{"formula": "Pb7Ti12SnO32", "sg": "Cm", "case": "wavelength: 450, thickness: 1000, diameter: 30, bias: 2, gap: HSE06, bands: semilocal", "xc": "HSE06, with r2SCAN's spin-orbit correction", "calculated band gap in the photodiode [eV]": 2.60}
{"formula": "ZrIr2Si2", "sg": "#139", "case": "(001) surface", "xc": "PET-MAD", "adsorption energy of whole H2 by a learned potential, which relaxed the structures [eV]": -0.57}